LDA predicts that B6ScTi2 in #191 (remark: doubtful: it includes the strain energy of another functional's geometry) has a formation energy per atom of -1.06 eV per atom.
BLYP gives ordered Sr0.25Ca0.75Au in #156 (remark: doubtful: it includes the strain energy of another functional's geometry) a formation energy per atom of -0.75 eV per atom.
PBEsol predicts that ordered MnIr2In0.5Al0.5 in #123 has a formation energy per atom of -0.29 eV per atom.
HSE06 gives CuPdV2 in #123 a formation energy per atom of -0.04 eV per atom.
r²SCAN predicts that GaSn in #187 has a formation energy per atom of 0.22 eV per atom.
SCAN gives Al5MnNi2 in #139 a formation energy per atom of -0.51 eV per atom.
HSE06 predicts that K2N4TiW in #82 has a formation energy per atom of -0.83 eV per atom.
TM predicts that BaCoO6SrV in #216 has a formation energy per atom of -2.44 eV per atom.